Crystal	Space group	Case	Functional	Volume per atom [Å3/atom]
ZrWN2	P-6m2, hexagonal	external pressure of 4 GPa	PBEsol	10.7
NbSi5C6	P3m1	-	PET-OMat-S (machine-learned potential)	11.1
TiMoN2	P4/mmm	-	PBEsol	9.6
NbAg	Cmmm, orthorhombic	-	PBE	17.8
Ge3C	P3m1, trigonal	-	GFN1-xTB (tight binding)	18.6
NiBNP	P-6m2, hexagonal	-	rev-vdW-DF2	13.7
ordered Sc0.75Al0.25N	R-3m, rhombohedral	-	PBE	10.8
ordered KCd0.5Hg0.5Cl3	P4/mmm, tetragonal	external pressure of 4.5 GPa	PBE	26.3
Pt2CuAl6	I4/mmm, tetragonal	+1.5% equibiaxial strain in (001)	PBE	17.3
Ni4Si3Ge	Pm	-2.25% biaxial strain in the (001) plane	PBE	12.4
Ag2AuSn	P3m1	-	vdW-DF-cx	19.3
KSb2	Fd-3m, cubic	-	r2SCAN	32.3
ordered Hg0.25Zn0.75S0.75Te0.25	Cm, monoclinic	-	MACE-MPA-0 (machine-learned potential)	23.9
Ba3HfTi2O9	Pmm2, orthorhombic	+1.6% equibiaxial strain in (001)	PBE	14.1
WRe3STe7	Pm, monoclinic	-	rev-vdW-DF2	24.6
Si2CGe	Pmm2, orthorhombic	-	PET-MAD-S 1.6 (machine-learned potential)	15.4